Computed values

DFT-r2SCAN predicts that the magnesium–fluorine complex (Mg(In)–F(O)) in c-In2O3 (defect charge 0, at the In position coordinated by 6 oxygen atoms at 2.18 Å) (remark: such values missed their lab check, which had only other elements) has a ΔEB(In 3d) relative to the perfect crystal (initial state, mean of 2 atoms 2.8 Å from the defect centre) of 0.22 eV, a ΔEB(In 3d) w.r.t. perfect bulk (initial-state approx., 1 atom, 3.1 Å from defect center) of 0.32 eV and a ΔEB(In 3d) relative to the perfect crystal (initial state, mean of 2 atoms 4.1 Å from the defect centre) of -0.16 eV. DFT-r2SCAN predicts that the vacancy–oxygen complex (v(In)–O(P)) in ZB InP (net charge -2 e) (remark: such values missed their lab check, which had only other elements; one k-point can split like atoms by about 0.3 eV) has a ΔEB(In 3d) relative to the perfect crystal (initial state, mean of 3 atoms 2.8 Å from the defect centre) of 0.01 eV, a ΔEB(P 2p) relative to the perfect crystal (initial state, mean of 3 atoms 3.1 Å from the defect centre) of -1.01 eV, a ΔEB(In 3d) relative to the perfect crystal (initial state, mean of 6 atoms 4.3 Å from the defect centre) of -0.63 eV, a ΔEB(P 2p) relative to the perfect crystal (initial state, mean of 3 atoms 5.0 Å from the defect centre) of -0.34 eV and a ΔEB(In 3d) relative to the perfect crystal (initial state, mean of 2 atoms 5.4 Å from the defect centre) of -0.63 eV.